Computed values

Within DFT-HSE06, Ga on Si's site next to Si on C's site in 4H-SiC (P63mc) (in its lowest form at each charge) (remark: the pair may not be bound; not checked against measurements) is found to have a transition level above the valence band top at a hydrostatic volume change of -1.5% (0/-1) of 1.522 eV, a transition level above the valence band top at a hydrostatic volume change of +1.5% (0/-1) of 1.465 eV, a transition level above the valence band top at -2% biaxial strain in the (001) plane (0/-1) of 1.569 eV, a transition level above the valence band top at +2% biaxial strain in the (001) plane (0/-1) of 1.284 eV, a transition level above the valence band top at -1% strain under uniaxial stress along [100] in the most favourable orientation (0/-1) of 1.485 eV and a transition level above the valence band top at +1% strain under uniaxial stress along [100] in the most favourable orientation (0/-1) of 1.476 eV.